[rev-vdW-DF2 with spin-orbit coupling] a 6-layer stack of MoS2 in AbA BcB CaC BcB AbA BcB stacking, sites lettered from the bottom, anions in capitals (remark: not checked against measurements): mean electrostatic potential at layer 2's atoms minus layer 1's (from the bottom) = -53.1 mV, mean electrostatic potential at layer 3's atoms minus layer 2's (from the bottom) = -61.5 mV, mean electrostatic potential at layer 4's atoms minus layer 3's (from the bottom) = 61.6 mV, mean electrostatic potential at layer 5's atoms minus layer 4's (from the bottom) = 62.1 mV, mean electrostatic potential at layer 6's atoms minus layer 5's (from the bottom) = -70.4 mV